monoclinic Ag3SbO4 in C2/c, #15; HSEsol; theoretical E_g (direct) 0.974 eV
21R-SiC in R3m, at 4 GPa; revTPSS; theoretical E_g (direct) 2.788 eV; vs experimental value: SiC (cubic, F-43m) at ambient pressure: smallest direct gap = 6.0 eV (300 K)
trigonal SiSb4Te7 in P-3m1, #164; HSE; theoretical E_g (direct) 0.549 eV
monoclinic HfZrSn2S4Se4 in C2/m, #12; HSE; theoretical E_g (direct) 0.770 eV
orthorhombic Li2MgCl4 in Cmmm, #65; RS-DDH; theoretical E_g (direct) 8.773 eV
monoclinic C6H3Cl2NO2 in P2_1/m, #11, 6 GPa; evGW0@r²SCAN; theoretical E_g (direct) 4.740 eV
orthorhombic AlGaS2Te in Pmm2, #25, +1.5% shear deformation between [100] and [001]; rev-vdW-DF2; theoretical E_g (direct) 2.333 eV
monoclinic benzene (C6H6) in P21/c, -3% biaxial strain in the (001) plane; HSE06+D3; theoretical E_g (direct) 5.497 eV; energy relative to the unstrained structure 0.941 meV atom⁻¹; average of the two in-plane principal stresses (tension taken as positive) -0.378 GPa
triclinic Ag3AuHg2O8 in P-1, #2, +2% [100] uniaxial strain, lateral dimensions fixed; HSE; theoretical E_g (direct) 2.040 eV; energy relative to the unstrained structure 2.037 meV atom⁻¹; σ_uniaxial (tensile > 0) 2.936 GPa
RbInBiH in R3m; HSE12s; theoretical E_g (direct) 0.439 eV
trigonal Pb5HgS3Te3 in P3m1, #156; WC; theoretical E_g (direct) 0.398 eV
NaTaO2 in P63/mmc; r²SCAN0; theoretical E_g (direct) 3.514 eV